formula	space group	theory	result
CrB6H16	P-1	r2SCAN+rVV10	net magnetic moment 0.2 μB per atom
C7H7IN2O	No. 15	r2SCAN+rVV10	mean Bader charge (C) 0.17 e; mean Bader charge (H) 0.24 e; mean Bader charge (O) -1.25 e; mean Bader charge (N) -0.85 e; mean Bader charge (I) 0.11 e
CuPd4Se8	No. 166	r²SCAN	mean Bader basin volume (Cu) 12.5 Å³; mean Bader basin volume (Pd) 15.6 Å³; mean Bader basin volume (Se) 25.6 Å³
La2IrSi2	C2/m	r²SCAN	elastic constant (C11) 119 GPa; elastic constant (C12) 65.6 GPa; elastic constant (C13) 60.4 GPa; elastic constant (C22) 133 GPa; elastic constant (C23) 72.1 GPa; elastic constant (C33) 132 GPa
CaMg2Sn2	No. 139	r²SCAN	interband ε2 (3 eV) 19; interband ε2 (5 eV) 5.5
chalcopyrite-type zinc tin antimonide	-	r2SCAN+rVV10	field gradient Vzz (Sb) -26.1 ×10²¹ V/m²; field gradient's asymmetry (Sb) 0.60; quadrupole coupling size (Sb) 342 MHz; highest NQR line (Sb) 96.7 MHz
Hf2Mo3Si4	No. 14	r²SCAN	unscreened plasma energy of free electrons 2.81 eV; least unscreened plasma energy over polarisations 2.56 eV; lowest plasmon 20.62 eV; sunlight absorbed by an opaque piece 44 %; daylight through a 10 nm film 25 %; width of hyperbolic range 0.00 eV
Mn7InN2	No. 123	r²SCAN	bulk modulus 108 GPa
In3Te	P4/mmm	r2SCAN+rVV10	interband ε2 (3 eV) 15; interband ε2 (5 eV) 3.1
ScRu2Ge2	No. 139	r²SCAN	formation energy -0.5 eV per atom
ordered TiTa0.5Nb2.5	No. 139	r²SCAN	field gradient Vzz (Ti) 0.69 ×10²¹ V/m²; field gradient's asymmetry (Ti) 0.25; quadrupole coupling size (Ti) 4.12 MHz; highest NQR line (Ti) 0.878 MHz; field gradient Vzz (Ta) -4.91 ×10²¹ V/m²; field gradient's asymmetry (Ta) 0.79
Mg3Ti2TaN6	No. 12	r²SCAN	interband ε2 (0.5 eV) 1.0; interband ε2 (0.75 eV) 0.47; interband ε2 (1 eV) 0.38; interband ε2 (1.25 eV) 0.32; interband ε2 (1.5 eV) 0.21; interband ε2 (2 eV) 0.30
CrFeSb4	No. 10	r²SCAN	electrons per atom (filled shells, Sb 5p) 3.4; band centre from the Fermi level (filled shells, Sb 5p) -2.95 eV
Co3Ni12Ir	No. 123	r²SCAN	resistivity times mean free path along worst axis 9.14 ×10⁻¹⁶ Ω m²; spin polarisation of current 49 %
Mg2TaIr3	Cmmm	r²SCAN	resistivity times mean free path along worst axis 78.0 ×10⁻¹⁶ Ω m²
Sc3Au2Zn4	No. 12	r²SCAN	absorption of a small sphere in water (400 to 700 nm) 22 μm²/μm³; absorption of a small sphere in water (700 to 1350 nm) 6.1 μm²/μm³
CsKTiSe3	No. 12	r2SCAN+rVV10	formation energy -1.5 eV per atom
Sr2NbWO6	No. 225	r2SCAN+U	electron density of states mass 1.5 m_e; effective density of conduction states at 300 K 4.7e+19 per cm³; distance to the next conduction band of its spin 0.74 eV; hole mass 1.4 m_e; hole density of states mass 2.9 m_e; effective density of valence states at 300 K 1.2e+20 per cm³
C16H16HgN2O8S2	No. 2	r2SCAN+rVV10 shifted to the HSE06 gap	refractive index at 589 nm (at 33° from a) 1.63; refractive index at 589 nm (at 56° from b) 1.95; refractive index at 589 nm (at 34° from b) 2.10
C9H4N3OSTl	No. 14	r2SCAN+rVV10	mean Bader basin volume (Tl) 30.0 Å³; mean Bader basin volume (C) 10.0 Å³; mean Bader basin volume (O) 13.9 Å³; mean Bader basin volume (N) 15.8 Å³; mean Bader basin volume (H) 6.9 Å³; mean Bader basin volume (S) 27.5 Å³
ordered Ba0.6Sr0.4	No. 166	r²SCAN	bulk modulus 9 GPa
MgSnBi2	I-42d	r2SCAN+rVV10	states at the Fermi level per eV per atom of its element (Sn 5s) 0.00; states at the Fermi level per eV per atom of its element (Sn 5p) 0.001; states at the Fermi level per eV per atom of its element (Bi 6s) 0.00; states at the Fermi level per eV per atom of its element (Bi 6p) 0.004
KLiSrI4	No. 11	r2SCAN+rVV10	calculated band gap 4.0 eV
Y5Ge4	No. 64	r²SCAN	interband ε2 (0.5 eV) 21; interband ε2 (0.75 eV) 23; interband ε2 (1 eV) 26; interband ε2 (1.25 eV) 22; interband ε2 (1.5 eV) 18; interband ε2 (2 eV) 14
Y4IrInGe4	No. 12	r²SCAN	states at Fermi level with spin-orbit coupling 0.27 per eV per atom
Ba4SrU3O12	No. 5	HSE	sizes of the largest moments within atomic spheres (U) 1.56 μB
barium cuprate	No. 152	r²SCAN	net magnetic moment 0.2 μB per atom
ScNi4As2	No. 136	r²SCAN	width of hyperbolic range 0.00 eV; mean interband ε2 from 800 to 2500 nm 43
MnGaAl	No. 131	r²SCAN	shear modulus 68.7 GPa; Young's modulus 165 GPa; Poisson ratio 0.20; density 5.15 g/cm³; hydrostatic bulk modulus 88.6 GPa; universal anisotropy index 1.5
Ba5Ga2	Ibam	r²SCAN	states at the Fermi level 0.30 per eV per atom
Y3Cu4Ge2Si2	No. 71	r²SCAN	formation energy -0.7 eV per atom
Ag2MnAlSe4	I-4	r2SCAN+rVV10	bulk modulus 59 GPa